Calculated properties

Compound & Space group & Theory & Highest polar longitudinal optical phonon frequency [1/cm] \\
\hline
monoclinic Cu(NH3)2Br & C2/c & r2SCAN and r2SCAN+rVV10 & 3434 \\